Computed values

1. KCuCl2 (R-3m): DFT-HSE06 calculated minimum direct energy gap 5.071 eV
2. Sc2S3 (discandium trisulfide) (C2/m): DFT-PBEsol enthalpy of formation -1.97 eV/atom; vs experiment: Sc2S3 (Fddd): formation enthalpy = -1171.5 kJ/mol (298 K)
3. PbBa2GeO6 (P21): DFT-PBEsol CBM effective mass 0.52 mₑ
4. Al3Au2CuTi2Hf (Amm2): DFT-PBEsol θD from elastic constants 345.9 K
5. HfZrIn (P4/nmm): DFT-r2SCAN density of states within about 0.2 eV of the Fermi energy 0.819 states/eV per atom
6. LaAuS2 (R-3m): vdW-DF directional harmonic mean hole mass ⟨1/mh*⟩⁻¹ 0.682 mₑ
7. CoAg3 (I4/mmm): PET-OMat-S (machine-learned potential) (remark: not the ground state) lowest zone-center optical phonon frequency (negative if imaginary) 110.2 cm⁻¹
8. Pb3S2Se (P4/mmm): DFT-PBEsol lowest zone-center optical phonon frequency (negative if imaginary) 20.96 cm⁻¹